First-principles data

reaction Cu(acac)2(g) + 3 O3(g) → Cu(s) + 2 CH3C(O)CHO(g) + 2 CH2CO(g) + 3 O2(g) + H2O(g), acac: acetylacetonate by ωB97M-V with measured sublimation enthalpies (remark: this method missed its lab check) => reaction enthalpy at 298 K -7.59 eV